First-principles data

We ran DFT-r2SCAN on CoPt3 in Pmmm and found that its absolute local spin moment on Co including SOC is 2.26 Bohr magnetons, its absolute local spin moment on Pt including SOC is 0.30 Bohr magnetons and its spin contribution to the total magnetic moment with SOC is 3.00 μB per formula unit. When TlSrSmBr6 in P-31c, trigonal is calculated with r²SCAN+rVV10 shifted to the HSE06 gap, the static index of refraction (electronic only) is 1.85, the high-frequency dielectric constant ε_∞ is 3.42, the refractive index n (λ = 589 nm) is 1.90, the long-wavelength birefringence is 0.021, the birefringence at 589 nm is 0.022 and the Abbe's number is 24. When SrAgNiF6 in P21/c, monoclinic is calculated with r²SCAN+U, the m*_DOS (electrons) is 6.6 m₀, the N_c at 300 K is 4.2e+20 per cm³, the splitting between the lowest CB and the next like-spin CB is 0.00 eV, the energy separation to the opposite-spin conduction band minimum is 3.81 eV, the m_h* is 2.4 m₀ and the hole density-of-states effective mass is 2.3 m₀. When Ca5Ni2As in I4/mcm is calculated with DFT-r2SCAN, the ρλ product along the least favorable axis is 112 ×10⁻¹⁶ Ω m². When Y3Mg4Ni4 in Immm, orthorhombic is calculated with DFT-r2SCAN, the avg. Bader vol. (Y) is 17.4 Å^3, the avg. Bader vol. (Mg) is 7.7 Å^3 and the avg. Bader vol. (Ni) is 32.5 Å^3. We ran DFT-HSE06 on Ni(OH)F in R3m, rhombohedral and found that its calculated E_g (direct) is 5.38 eV. We ran r²SCAN+rVV10 on Cs2LaPuSe4 in P2/m, monoclinic and found that its avg. Bader vol. (Cs) is 38.7 Å^3, its avg. Bader vol. (La) is 22.4 Å^3, its avg. Bader vol. (Pu) is 22.3 Å^3 and its avg. Bader vol. (Se) is 39.0 Å^3. When VCrFeSi in F-43m, cubic is calculated with DFT-r2SCAN, the vanadium 3d occupation number per atom is 3.9, the centroid of the occupied V 3d PDOS (E_F = 0) is -2.64 eV, the chromium 3d occupation number per atom is 5.4, the centroid of the occupied Cr 3d PDOS (E_F = 0) is -2.08 eV, the iron 3d occupation number per atom is 7.0 and the centroid of the occupied Fe 3d PDOS (E_F = 0) is -2.40 eV. When Sr9Cr5O18 in Cmc21, orthorhombic is calculated with r²SCAN+U, the valence-band effective DOS at 300 K is 4.3e+20 per cm³, the E(VB) − E(VB−1) in the spin channel of the valence-band maximum is 0.00 eV and the energy separation between the spin-up and spin-down valence-band maxima is 0.10 eV. We ran r²SCAN+U on manganese molybdate (MnMoO4) in Cmcm, orthorhombic and found that its shortest Mo–O distance is 1.74 Å and its shortest Mn–O distance is 2.11 Å. We ran DFT-r2SCAN on VFeZn in I4mm, tetragonal and found that its Im ε_inter at ħω = 0.5 eV is 5.8, its Im ε_inter at ħω = 0.75 eV is 22, its Im ε_inter at ħω = 1 eV is 32, its Im ε_inter at ħω = 1.25 eV is 28, its Im ε_inter at ħω = 1.5 eV is 30 and its Im ε_inter at ħω = 2 eV is 28. When BaZnS2 in Pnma, orthorhombic is calculated with r²SCAN+rVV10, the barium 5p occupation number per atom is 6.0, the centre of gravity of the occupied Ba 5p states with respect to the top of the valence band is -11.78 eV, the zinc 3d occupation number per atom is 10, the centre of gravity of the occupied Zn 3d states with respect to the top of the valence band is -5.95 eV, the sulfur 3p occupation number per atom is 5.3 and the centre of gravity of the occupied S 3p states with respect to the top of the valence band is -1.60 eV.